- interstitially incorporated H2 molecule in amorphous indium-zinc oxide (In:Zn molar ratio of 1:3), mean over sites beside voids, Fermi level at the conduction band minimum, against H2 gas: HSE06 (remark: a learned potential made the glass; not checked against measurements) formation energy E_f of the intact H2 molecule with charge 0 0.45 eV
- Mo((CH3)3CN)2(NH2) adsorbed on Mo/N-terminated β-Mo2N(001): rev-vdW-DF2 (remark: this method missed its lab check; the program warned about an electronic state) formation energy relative to Mo(s), CH4(g), NH3(g) and H2(g) 2.37 eV
- CH3CH2C(O)CHCHCHCH/Co(0001): RPBE//rev-vdW-DF2 (remark: the same calculation in rev-vdW-DF2 missed its lab check) formation energy (gas-phase references: CH4, H2O, H2) 9.03 eV
- N-doped amorphous Ga-Zn-O (one N_O, Ga:Zn = 2:1), at an O site originally bonded to Ga at 1.89 Å, Ga at 1.93 Å, Ga at 1.96 Å, Fermi level at the conduction band minimum, against ½N2 and ½O2: HSE06 (relaxed in HSE06) (remark: a learned potential made the glass; not checked against measurements, and a related check on crystals missed; one site in one model; includes a lasting rearrangement of the glass) ΔEf (charge +1) 5.94 eV, ΔEf (charge -1) 2.95 eV